Task: estimate the r2SCAN result for Sc2ZrN3(103) surface in Immm (remark: on (103), with the saddle 0.58 eV below the gas).
Answer: DFT-r2SCAN reaction barrier for H2O dissociation starting from the free molecule and clean surface 0.00 eV

Q: What does r2SCAN give for the (110) surface of Li15Ge4 in I-43d (remark: on the second side of (110), with the saddle 1.07 eV below the gas)?
A: The DFT-r2SCAN reaction barrier for H2O dissociation starting from the free molecule and clean surface is 0.00 eV.

Task: estimate the r2SCAN result for Sc5MgGa3(10-10) surface in P63/mcm (remark: on the ScMgGa side of (10−10), with the saddle 0.81 eV below the gas).
Answer: DFT-r2SCAN reaction barrier for H2O dissociation starting from the free molecule and clean surface 0.00 eV

Task: estimate the r2SCAN result for the (100) surface of NbIr in Pmma (remark: on (100), with the saddle 0.75 eV below the gas).
Answer: DFT-r2SCAN reaction barrier for H2O dissociation starting from the free molecule and clean surface 0.00 eV

Task: estimate the r2SCAN result for Y3MgZn4(01-18) surface in R-3m (remark: on (01−18), with the saddle 0.79 eV below the gas).
Answer: DFT-r2SCAN reaction barrier for H2O dissociation starting from the free molecule and clean surface 0.00 eV

Q: What does r2SCAN give for VNiSi(210) surface in Pnma (remark: on (210), with the saddle 0.05 eV below the gas)?
A: The DFT-r2SCAN reaction barrier for H2O dissociation starting from the free molecule and clean surface is 0.00 eV.

Task: estimate the r2SCAN result for VO(010) surface in Pmmn (remark: on (010), next to V).
Answer: DFT-r2SCAN reaction barrier for H2O dissociation starting from the free molecule and clean surface 0.15 eV, DFT-r2SCAN reaction barrier for H2O dissociation from the adsorbed molecular precursor 0.89 eV, E_TS(H2O dissociation, r²SCAN) 0.15 eV and E_ads(dissociated H2O, adjacent fragments, r2SCAN) -1.28 eV

Q: What does r2SCAN give for Sr2Cu9Al(001) surface in Cmmm (remark: on the SrCu2 side of (001), with the saddle 0.08 eV below the gas)?
A: The DFT-r2SCAN reaction barrier for H2O dissociation starting from the free molecule and clean surface is 0.00 eV.

Q: What does r2SCAN give for Li5In4(0001) surface in P-3m1 (remark: on (0001), with the saddle 0.24 eV below the gas)?
A: The DFT-r2SCAN reaction barrier for H2O dissociation starting from the free molecule and clean surface is 0.00 eV.

Q: What does r2SCAN give for La3Pt4In7(112) surface in C2/m (remark: on (112), with the saddle 0.42 eV below the gas)?
A: The DFT-r2SCAN reaction barrier for H2O dissociation starting from the free molecule and clean surface is 0.00 eV.

Q: What does r2SCAN give for LaNi4Pt(110) surface in F-43m (remark: on (110), with the saddle 0.75 eV below the gas)?
A: The DFT-r2SCAN reaction barrier for H2O dissociation starting from the free molecule and clean surface is 0.00 eV.

Task: estimate the r2SCAN result for the (010) surface of La3Ru8B6 in Fmmm (remark: on the La3Ru2 side of (010), with the saddle 0.92 eV below the gas).
Answer: DFT-r2SCAN reaction barrier for H2O dissociation starting from the free molecule and clean surface 0.00 eV

Task: estimate the r2SCAN result for LiTmCu4(110) surface in F-43m (remark: on (110), with the saddle 0.82 eV below the gas).
Answer: DFT-r2SCAN reaction barrier for H2O dissociation starting from the free molecule and clean surface 0.00 eV

Q: What does r2SCAN give for Nb2Mo(110) surface in I4/mmm (remark: on (110), with the saddle 0.48 eV below the gas)?
A: The DFT-r2SCAN reaction barrier for H2O dissociation starting from the free molecule and clean surface is 0.00 eV.

Task: estimate the r2SCAN result for face-centered cubic Li(100) surface (remark: on (100), with the saddle 0.39 eV below the gas).
Answer: DFT-r2SCAN reaction barrier for H2O dissociation starting from the free molecule and clean surface 0.00 eV

Q: What does r2SCAN give for CaCu2Zn3(10-10) surface in P6/mmm (remark: on the CaZn side of (10−10), with the saddle 0.54 eV below the gas)?
A: The DFT-r2SCAN reaction barrier for H2O dissociation starting from the free molecule and clean surface is 0.00 eV.

Task: estimate the r2SCAN result for Zr4Zn2O(111) surface in Fd-3m (remark: on the Zr side of (111), with the saddle 0.76 eV below the gas).
Answer: DFT-r2SCAN reaction barrier for H2O dissociation starting from the free molecule and clean surface 0.00 eV

Q: What does r2SCAN give for Nb5Be2Sb(001) surface in I4/mcm (remark: on the Nb side of (001), with the saddle 0.78 eV below the gas)?
A: The DFT-r2SCAN reaction barrier for H2O dissociation starting from the free molecule and clean surface is 0.00 eV.

Task: estimate the r2SCAN result for HfTi2AlN(130) surface in Cmcm (remark: on (130), with the saddle 0.82 eV below the gas).
Answer: DFT-r2SCAN reaction barrier for H2O dissociation starting from the free molecule and clean surface 0.00 eV

Task: estimate the r2SCAN result for TiCoSi(101) surface in Pnma (remark: on (101), with the saddle 0.90 eV below the gas).
Answer: DFT-r2SCAN reaction barrier for H2O dissociation starting from the free molecule and clean surface 0.00 eV

Task: estimate the the study of a molecule's splitting in DFT (r2SCAN, on a path from the gas that only a learned potential relaxed) result for spinel Cu2GeO4(112) surface in I41/amd (remark: on (112)).
Answer: DFT-r2SCAN reaction barrier for H2O dissociation starting from the free molecule and clean surface 0.00 eV

Task: estimate the r2SCAN result for Sr3Ni2Ga3(001) surface in C2/m (remark: on the Sr side of (001), with the saddle 0.98 eV below the gas).
Answer: DFT-r2SCAN reaction barrier for H2O dissociation starting from the free molecule and clean surface 0.00 eV

Task: estimate the r2SCAN result for TiTaSi(111) surface in Fmmm (remark: on (111), with the saddle 0.85 eV below the gas).
Answer: DFT-r2SCAN reaction barrier for H2O dissociation starting from the free molecule and clean surface 0.00 eV

Q: What does r2SCAN give for stannite Cu2HgSnTe4(102) surface (remark: on (102), O next to Sn, H to Te)?
A: The DFT-r2SCAN reaction barrier for H2O dissociation starting from the free molecule and clean surface is 0.36 eV, the DFT-r2SCAN reaction barrier for H2O dissociation from the adsorbed molecular precursor is 1.03 eV, the E_TS(H2O dissociation, r²SCAN) is 0.361 eV and the E_ads(dissociated H2O, adjacent fragments, r2SCAN) is 0.09 eV.

Q: What does r2SCAN give for Tm5IrSb2(100) surface in Pbam (remark: on (100), with the saddle 0.74 eV below the gas)?
A: The DFT-r2SCAN reaction barrier for H2O dissociation starting from the free molecule and clean surface is 0.00 eV.

Q: What does r2SCAN give for SmIrIn2(010) surface in Cmcm (remark: on (010), with the saddle 0.47 eV below the gas)?
A: The DFT-r2SCAN reaction barrier for H2O dissociation starting from the free molecule and clean surface is 0.00 eV.

Task: estimate the r2SCAN result for the (100) surface of Zr3N2 in Immm (remark: on (100), with the saddle 0.81 eV below the gas).
Answer: DFT-r2SCAN reaction barrier for H2O dissociation starting from the free molecule and clean surface 0.00 eV

Task: estimate the r2SCAN result for μ-Ta7Fe6(0001) surface (remark: on the Ta side of (0001), with the saddle 0.63 eV below the gas).
Answer: DFT-r2SCAN reaction barrier for H2O dissociation starting from the free molecule and clean surface 0.00 eV

Q: What does r2SCAN give for Ta3In(211) surface in Pm-3n (remark: on (211), with the saddle 0.81 eV below the gas)?
A: The DFT-r2SCAN reaction barrier for H2O dissociation starting from the free molecule and clean surface is 0.00 eV.

Task: estimate the r2SCAN result for the (010) surface of HfGe2 in Cmcm (remark: on (010), O next to Hf, H to Ge and Hf).
Answer: DFT-r2SCAN reaction barrier for H2O dissociation starting from the free molecule and clean surface 0.45 eV, DFT-r2SCAN reaction barrier for H2O dissociation from the adsorbed molecular precursor 0.97 eV and E_TS(H2O dissociation, r²SCAN) 0.448 eV

Q: What does r2SCAN give for LiZrGe(001) surface in P4/nmm (remark: on (001), with the saddle 0.66 eV below the gas)?
A: The DFT-r2SCAN reaction barrier for H2O dissociation starting from the free molecule and clean surface is 0.00 eV.

Q: What does r2SCAN give for the (111) surface of Li2InBi in Fm-3m (remark: on (111), with the saddle 0.06 eV below the gas)?
A: The DFT-r2SCAN reaction barrier for H2O dissociation starting from the free molecule and clean surface is 0.00 eV.